First-principles data

Calculations on a Ga atom (bonded to 4 O at 1.78 to 1.89 Å) in Ga-Zn-O in the amorphous phase (Ga:Zn at. ratio 5:1) (pristine, quenched model 5) with r²SCAN with semicore states (remark: such values missed their lab check; a learned potential made the glass) yield a C_Q(⁷¹Ga) of -24.0 MHz.

With r²SCAN with semicore states, we obtain for a Ga atom (bonded to 4 O at 1.83 to 1.89 Å) in amorphous InGaZnO4 quenched at 3 K/ps (pristine, quenched model 6) (remark: such values missed their lab check; a learned potential made the glass) a C_Q(⁷¹Ga) of 14.3 MHz.

With HSE06 on r²SCAN geometries, we obtain for a Ga atom (bonded to 5 O; 2.99 Å from the defect) at an O vacancy with one H 2.9 Å away (charge -1; as H on metal; the missing O was bonded to 3 Ga; the metals nearest to the vacant site are Ga at 1.3 Å, Ga at 1.6 Å, Ga at 2.6 Å, Ga at 3.5 Å and Ga at 3.5 Å) in Ga2O3 (amorphous) (remark: such values missed their lab check; a learned potential made the glass; metals trap two of the electrons) a C_Q(⁷¹Ga) of 36.9 MHz.

Calculations on a Ga atom (bonded to 5 O; 3.56 Å from the defect) at interstitial H (charge -1; as a hydroxyl; nearest metals In at 2.6 Å, In at 2.7 Å, In at 2.7 Å, In at 2.7 Å and In at 2.7 Å) in amorphous indium gallium zinc oxide with an atomic ratio of In:Ga:Zn = 4:1:1 with DFT-r2SCAN (remark: such values missed their lab check; a learned potential made the glass; the structure isn't a minimum in HSE06; it may ionize in a larger cell; metals trap two of the electrons, and in HSE06 such forms are almost never as stable as charge +1) yield a C_Q(⁷¹Ga) of -12.5 MHz and a η (EFG) of 0.23.

With DFT-r2SCAN, we obtain for a Ga atom (bonded to 4 O; to 5 O without the defect; 2.58 Å from the defect) at an O vacancy (charge 0; the missing O was bonded to 3 Ga; nearest metals Ga at 1.5 Å, Ga at 1.6 Å, Ga at 2.6 Å, Ga at 3.5 Å and Zn at 3.5 Å) in amorphous indium gallium zinc oxide with an atomic ratio of In:Ga:Zn = 1:4:1 (remark: such values missed their lab check; a learned potential made the glass) a C_Q(⁷¹Ga) of 39.1 MHz and a η (EFG) of 0.15.

With LAK on r²SCAN geometries, we obtain for a Ga atom (bonded to 5 O at 1.84 to 2.34 Å) in amorphous In-Ga-Zn oxide (In:Ga:Zn = 2:3:1) (defect-free, quenched sample 3) (remark: such values missed their lab check; a learned potential made the glass) a C_Q(⁷¹Ga) of -5.7 MHz.

Calculations on a Ga atom (bonded to 5 O; to 6 O without the defect; 3.60 Å from the defect) at interstitial H (charge -1; as H on metal; nearest metals In at 1.7 Å, In at 2.3 Å, Ga at 3.0 Å, In at 3.1 Å and Ga at 3.1 Å) in In-Ga-O in the amorphous phase (In:Ga at. ratio 1:2) with HSE06 on r²SCAN geometries (remark: such values missed their lab check; a learned potential made the glass; usually not the lowest form at this charge) yield a C_Q(⁷¹Ga) of 15.4 MHz.

With DFT-r2SCAN, we obtain for a Ga atom (bonded to 5 O; to 4 O without the defect; 2.60 Å from the defect) at interstitial H (charge +1; as a hydroxyl; nearest metals Ga at 2.3 Å, Ga at 2.6 Å, Ga at 2.7 Å, Ga at 3.1 Å and Ga at 3.3 Å) in Ga-Zn-O in the amorphous phase (Ga:Zn at. ratio 2:1) (remark: such values missed their lab check; a learned potential made the glass; includes a lasting rearrangement of the glass) a C_Q(⁷¹Ga) of -23.7 MHz and a η (EFG) of 0.52.

With DFT-r2SCAN, we obtain for a Ga atom (bonded to 4 O; 1.76 Å from the defect) at an O vacancy (charge +2; the missing O was bonded to 1 Ga and 3 Zn; nearest metals Ga at 1.8 Å, Zn at 2.2 Å, Zn at 2.3 Å, Zn at 2.3 Å and Zn at 3.1 Å) in Ga-Zn-O in the amorphous phase (Ga:Zn at. ratio 1:2) (remark: such values missed their lab check; a learned potential made the glass) a C_Q(⁷¹Ga) of 22.3 MHz and a η (EFG) of 0.47.

Calculations on a Ga atom (bonded to 4 O; 3.13 Å from the defect) at an O vacancy with one H 2.9 Å away (charge -1; as H on metal; the missing O was bonded to 1 In, 1 Ga and 2 Zn; the metals nearest to the vacant site are Ga at 1.7 Å, In at 1.9 Å, Zn at 2.2 Å, Zn at 2.3 Å and In at 3.6 Å) in amorphous indium gallium zinc oxide with an atomic ratio of In:Ga:Zn = 3:2:1 with DFT-r2SCAN (remark: such values missed their lab check; a learned potential made the glass; it may ionize in a larger cell; metals trap two of the electrons, and in HSE06 such forms are almost never as stable as charge +1; the sign means little, as η is near 1) yield a C_Q(⁷¹Ga) of 15.4 MHz and a η (EFG) of 0.91.

With LAK on r²SCAN geometries, we obtain for a Ga atom (with a share of the trapped electrons; neighbours O at 1.86, 1.90, 1.99 and 2.11 Å; nearest metal In at 2.65 Å; 3.57 Å from the defect) at interstitial H (charge -1; as a hydroxyl; nearest metals Zn at 2.6 Å, Zn at 2.6 Å, Zn at 2.6 Å, Ga at 2.7 Å and Zn at 2.7 Å) in amorphous indium gallium zinc oxide with an atomic ratio of In:Ga:Zn = 1:3:6 (remark: such values missed their lab check; a learned potential made the glass; metals trap two of the electrons, and in HSE06 such forms are almost never as stable as charge +1; includes a lasting rearrangement of the glass) a C_Q(⁷¹Ga) of 11.3 MHz and a η (EFG) of 0.74.

With r²SCAN with semicore states, we obtain for a Ga atom (bonded to 5 O at 1.88 to 2.18 Å) in Ga-Zn-O in the amorphous phase (Ga:Zn at. ratio 1:1) (pristine, quenched model 3) (remark: such values missed their lab check; a learned potential made the glass) a C_Q(⁷¹Ga) of 33.9 MHz.

With r²SCAN with semicore states, we obtain for a Ga atom (bonded to 4 O at 1.83 to 1.85 Å) (the higher in coupling of 2 such) in amorphous indium gallium zinc oxide with an atomic ratio of In:Ga:Zn = 1:3:2 (pristine, quenched model 8) (remark: such values missed their lab check; a learned potential made the glass) a C_Q(⁷¹Ga) of 23.2 MHz.

With DFT-r2SCAN, we obtain for a Ga atom (bonded to 4 O; 3.94 Å from the defect) at interstitial H (charge +1; as a hydroxyl; nearest metals Ga at 2.5 Å, Ga at 2.6 Å, In at 2.7 Å, Ga at 3.2 Å and Ga at 3.4 Å) in In-Ga-O in the amorphous phase (In:Ga at. ratio 1:5) (remark: such values missed their lab check; a learned potential made the glass; includes a lasting rearrangement of the glass) a C_Q(⁷¹Ga) of 25.5 MHz and a η (EFG) of 0.24.

Calculations on a Ga atom (bonded to 5 O; 3.70 Å from the defect) at interstitial H (charge -1; as a hydroxyl; nearest metals Zn at 2.2 Å, Ga at 2.2 Å, In at 2.7 Å, Zn at 2.8 Å and Ga at 3.1 Å) in amorphous indium gallium zinc oxide with an atomic ratio of In:Ga:Zn = 1:2:1 with DFT-r2SCAN (remark: such values missed their lab check; a learned potential made the glass; metals trap two of the electrons, and in HSE06 such forms are almost never as stable as charge +1) yield a C_Q(⁷¹Ga) of 19.2 MHz and a η (EFG) of 0.37.

Calculations on a Ga atom (bonded to 5 O; 3.54 Å from the defect) at an O vacancy (charge 0; the missing O was bonded to 3 Ga; nearest metals Ga at 1.5 Å, Ga at 1.6 Å, Ga at 2.4 Å, In at 3.4 Å and Ga at 3.4 Å) in In-Ga-O in the amorphous phase (In:Ga at. ratio 1:1) with HSE06 on r²SCAN geometries (remark: such values missed their lab check; a learned potential made the glass) yield a C_Q(⁷¹Ga) of -28.7 MHz.

Calculations on a Ga atom (bonded to 5 O; 3.75 Å from the defect) at interstitial H (charge -1; as H on metal; nearest metals In at 1.8 Å, In at 2.0 Å, Zn at 2.4 Å, Zn at 2.7 Å and In at 3.2 Å) in amorphous indium gallium zinc oxide with an atomic ratio of In:Ga:Zn = 2:1:2 with LAK on r²SCAN geometries (remark: such values missed their lab check; a learned potential made the glass; usually not the lowest form at this charge) yield a C_Q(⁷¹Ga) of 16.8 MHz.

With HSE06 on r²SCAN geometries, we obtain for a Ga atom (bonded to 5 O; 1.35 Å from the defect) at an O vacancy (charge +2; the missing O was bonded to 2 In and 1 Ga; nearest metals Ga at 1.3 Å, In at 2.4 Å, In at 2.5 Å, Zn at 2.9 Å and In at 3.3 Å) in amorphous indium gallium zinc oxide with an atomic ratio of In:Ga:Zn = 10:1:1 (remark: such values missed their lab check; a learned potential made the glass; includes a lasting rearrangement of the glass) a C_Q(⁷¹Ga) of -20.3 MHz.

With LAK on r²SCAN geometries, we obtain for a Ga atom (bonded to 4 O at 1.80 to 1.90 Å) (the lower in coupling of 2 such) in In-Ga-O in the amorphous phase (In:Ga at. ratio 2:1) (pristine, quenched model 4) (remark: such values missed their lab check; a learned potential made the glass) a C_Q(⁷¹Ga) of -18.4 MHz.

With LAK on r²SCAN geometries, we obtain for a Ga atom (bonded to 4 O; 2.79 Å from the defect) at interstitial H (charge -1; as a hydroxyl; nearest metals Zn at 2.6 Å, In at 2.7 Å, Ga at 2.8 Å, Zn at 2.8 Å and In at 2.8 Å) in amorphous indium gallium zinc oxide with an atomic ratio of In:Ga:Zn = 5:1:6 (remark: such values missed their lab check; a learned potential made the glass; it may ionize in a larger cell; metals trap two of the electrons, and in HSE06 such forms are almost never as stable as charge +1) a C_Q(⁷¹Ga) of -5.6 MHz.